First-principles data

| compound | space group | case | functional | result |
|---|---|---|---|---|
| Ti4AgInN2 | P-6m2 | - | PBEsol | softest optical mode frequency at q = 0 (negative if unstable) 71.01 cm-1; phonon-induced electrical resistivity parallel to the basal plane at 300 K 40.87 μΩ cm; e-ph resistivity at 300 K (I ∥ c) 55.00 μΩ cm; electron-phonon coupling parameter 0.538; 300 K electron mean free path 6.173 nm |
| antiperovskite Mg₃NBi | - | under 15 GPa pressure | PBEsol | softest optical mode frequency at q = 0 (negative if unstable) 176.3 cm-1; directionally averaged lattice thermal conductivity κL at 300 K 12.06 W/m·K; direction-averaged lattice contribution to the thermal conductivity at 300 K with every element isotopically pure 12.56 W/m·K |
| Pt₃Al | Pm-3m | -3.6% equibiaxial strain in (001), other strain components zero | HSE06 | softest optical mode frequency at q = 0 (negative if unstable) 125.3 cm-1 |
| Ti₂WAl₉ | Fmmm | - | PBEsol | softest optical mode frequency at q = 0 (negative if unstable) 113.1 cm-1; electron-phonon coupling parameter 0.137; 300 K electron mean free path 13.32 nm |
| ZrIrCu | Cmcm | - | r2SCAN | softest optical mode frequency at q = 0 (negative if unstable) 95.14 cm-1 |
| NaLi3Te2 | P-4m2 | - | LDA | softest optical mode frequency at q = 0 (negative if unstable) 67.52 cm-1 |
| In₅AlP₄Sb₂ | P3m1 | uniaxial strain ε = -1.5% along [1-100] | PBEsol | softest optical mode frequency at q = 0 (negative if unstable) 23.57 cm-1 |
| ordered Cd₀.₅Zn₀.₅Se₀.₅Te₀.₅ | I2₁2₁2₁ | under 8 GPa pressure | r2SCAN | softest optical mode frequency at q = 0 (negative if unstable) 24.58 cm-1 |
| ilmenite-type LiNbO3 | R-3 | -1% biaxial strain in the (11-20) plane | CHGNet 0.3.0 (machine-learned potential) | softest optical mode frequency at q = 0 (negative if unstable) 130.8 cm-1 |
| YRu₂P₂ | I4/mmm | - | r2SCAN | softest optical mode frequency at q = 0 (negative if unstable) 96.02 cm-1 |
| cadmium oxide | Fm-3m | -2.25% (110) biaxial strain | r2SCAN | softest optical mode frequency at q = 0 (negative if unstable) 248.9 cm-1 |
| GaAl₂BSb₄ | R3m | - | PET-OMat-S (machine-learned potential) | softest optical mode frequency at q = 0 (negative if unstable) 40.52 cm-1 |
| Ti₂NbCu₆ | P6/mmm | - | PBEsol | softest optical mode frequency at q = 0 (negative if unstable) 93.85 cm-1; phonon-induced electrical resistivity parallel to the basal plane at 300 K 26.53 μΩ cm; e-ph resistivity at 300 K (I ∥ c) 12.42 μΩ cm; electron-phonon coupling parameter 0.358; 300 K electron mean free path 6.305 nm |
| HgIn₄P₄Se | R3m | - | r2SCAN | softest optical mode frequency at q = 0 (negative if unstable) 21.74 cm-1 |
| MgAlGaSnAs₄ | I-4 | - | PBEsol | softest optical mode frequency at q = 0 (negative if unstable) 65.99 cm-1 |
| HgCd3STe3 | P3m1 | - | PBEsol | softest optical mode frequency at q = 0 (negative if unstable) 19.85 cm-1 |